bixbyite In2O3 [Ia-3], interstitial N, charge +3; HSE (remark: rough, as an atom is too loosely held to be harmonic); stretching force constant between N and O (the 2 nearest O among the neighbors of N and of its starting site) 45.7 eV/Å²; stretching force constant between N and O (the 3rd to 4th nearest O among the neighbors of N and of its starting site) 1.4 eV/Å²